compound; space group; functional; result
BaAgSb; P-6m2; r2SCAN+rVV10; "EFG V_zz (Sb) -14.3 ×10²¹ V/m²; asymmetry parameter of the electric field gradient at Sb 0.00; magnitude of e²qQ/h at the Sb site 187 MHz; highest nuclear quadrupole resonance frequency of antimony 56.2 MHz"
Mg3Se2S; Cc; r2SCAN+rVV10; "EFG V_zz (S) 0.40 ×10²¹ V/m²; asymmetry parameter of the electric field gradient at S 0.29; magnitude of e²qQ/h at the S site 0.673 MHz; highest nuclear quadrupole resonance frequency of sulfur 0.341 MHz"
Na5ReO6; C2/m; r2SCAN; "EFG V_zz (Re) -8.14 ×10²¹ V/m²; asymmetry parameter of the electric field gradient at Re 0.25; magnitude of e²qQ/h at the Re site 382 MHz; highest nuclear quadrupole resonance frequency of rhenium 113 MHz"
HfNb2C3; Immm; r2SCAN; "EFG V_zz (Hf) 4.09 ×10²¹ V/m²; asymmetry parameter of the electric field gradient at Hf 0.69; magnitude of e²qQ/h at the Hf site 333 MHz; highest nuclear quadrupole resonance frequency of hafnium 67.7 MHz; EFG V_zz (Nb) -0.79 ×10²¹ V/m²; asymmetry parameter of the electric field gradient at Nb 0.17"
HfCd2In; P4/mmm; r2SCAN; "EFG V_zz (Hf) 1.93 ×10²¹ V/m²; asymmetry parameter of the electric field gradient at Hf 0.00; magnitude of e²qQ/h at the Hf site 157 MHz; highest nuclear quadrupole resonance frequency of hafnium 33.7 MHz; EFG V_zz (Cd) 9.83 ×10²¹ V/m²; asymmetry parameter of the electric field gradient at Cd 0.11"
SrCoCl₄; I4₁/a; r2SCAN+U+rVV10; "EFG V_zz (Sr) -0.42 ×10²¹ V/m²; asymmetry parameter of the electric field gradient at Sr 0.00; magnitude of e²qQ/h at the Sr site 3.06 MHz; highest nuclear quadrupole resonance frequency of strontium 0.511 MHz; EFG V_zz (Co) 2.95 ×10²¹ V/m²; asymmetry parameter of the electric field gradient at Co 0.00"
Tl₂BaThBr₈; Pmmm; r2SCAN+rVV10; "EFG V_zz (Th) -14.6 ×10²¹ V/m²; asymmetry parameter of the electric field gradient at Th 0.99; magnitude of e²qQ/h at the Th site 1100 MHz; highest nuclear quadrupole resonance frequency of thorium 292 MHz"
K₄(Se₂)(SeH)₂; C2/m; r2SCAN+rVV10; "EFG V_zz (H) 1.75 ×10²¹ V/m²; asymmetry parameter of the electric field gradient at H 0.06; magnitude of e²qQ/h at the H site 0.121 MHz; highest nuclear quadrupole resonance frequency of hydrogen 0.093 MHz"
Cm₄Rh₃Cu; Pmm2; r2SCAN; "EFG V_zz (Cu) 4.71 ×10²¹ V/m²; asymmetry parameter of the electric field gradient at Cu 0.29; magnitude of e²qQ/h at the Cu site 25.0 MHz; highest nuclear quadrupole resonance frequency of copper 12.7 MHz"
Sr₂Pd₂Bi; Immm; r2SCAN+rVV10; "EFG V_zz (Sr) 4.59 ×10²¹ V/m²; asymmetry parameter of the electric field gradient at Sr 0.45; magnitude of e²qQ/h at the Sr site 33.9 MHz; highest nuclear quadrupole resonance frequency of strontium 5.55 MHz; EFG V_zz (Pd) 13.4 ×10²¹ V/m²; asymmetry parameter of the electric field gradient at Pd 0.32"
Sc2CuAuC; P4/mmm; r2SCAN; "EFG V_zz (Sc) -10.1 ×10²¹ V/m²; asymmetry parameter of the electric field gradient at Sc 0.01; magnitude of e²qQ/h at the Sc site 53.6 MHz; highest nuclear quadrupole resonance frequency of scandium 11.5 MHz; EFG V_zz (Cu) -8.31 ×10²¹ V/m²; asymmetry parameter of the electric field gradient at Cu 0.00"
Cs₃In₂F₉; P3̄m1; r2SCAN; "EFG V_zz (In) 5.32 ×10²¹ V/m²; asymmetry parameter of the electric field gradient at In 0.00; magnitude of e²qQ/h at the In site 99.3 MHz; highest nuclear quadrupole resonance frequency of indium 16.6 MHz"